DFT results

With r²SCAN, we obtain for La4InGa2 (R-3m) a Bader volume averaged over La sites of 28.2 Å^3, a Bader volume averaged over In sites of 32.0 Å^3 and a Bader volume averaged over Ga sites of 34.2 Å^3.
Calculations on the lithium rhodium germanide LiRh2Ge (Fm-3m) with r²SCAN yield a Bader volume averaged over Li sites of 2.7 Å^3, a Bader volume averaged over Rh sites of 17.4 Å^3 and a Bader volume averaged over Ge sites of 12.7 Å^3.
Calculations on C14H18CdO12S2 (P-1) with r²SCAN+rVV10 yield a Bader volume averaged over Cd sites of 14.6 Å^3, a Bader volume averaged over H sites of 3.4 Å^3, a Bader volume averaged over C sites of 9.5 Å^3, a Bader volume averaged over O sites of 16.8 Å^3 and a Bader volume averaged over S sites of 13.3 Å^3.
With r²SCAN, we obtain for the cesium hydride CsH3 (Cmcm) a Bader volume averaged over Cs sites of 42.0 Å^3 and a Bader volume averaged over H sites of 13.0 Å^3.
Calculations on KSr3(CO3)4 (R32) with r²SCAN yield a Bader volume averaged over K sites of 20.4 Å^3, a Bader volume averaged over Sr sites of 17.9 Å^3, a Bader volume averaged over C sites of 3.5 Å^3 and a Bader volume averaged over O sites of 18.3 Å^3.
With r²SCAN, we obtain for TcO2F (Imma) a Bader volume averaged over Tc sites of 9.8 Å^3, a Bader volume averaged over O sites of 14.2 Å^3 and a Bader volume averaged over F sites of 14.1 Å^3.
With r²SCAN, we obtain for Ca7NbSi4O17F (Pc) a Bader volume averaged over Ca sites of 12.0 Å^3, a Bader volume averaged over Nb sites of 9.3 Å^3, a Bader volume averaged over Si sites of 2.8 Å^3, a Bader volume averaged over O sites of 16.1 Å^3 and a Bader volume averaged over F sites of 14.8 Å^3.
Calculations on the thallium zinc bromide Tl3ZnBr5 (I4/mcm) with r²SCAN+rVV10 yield a Bader volume averaged over Tl sites of 30.1 Å^3, a Bader volume averaged over Zn sites of 13.2 Å^3 and a Bader volume averaged over Br sites of 34.6 Å^3.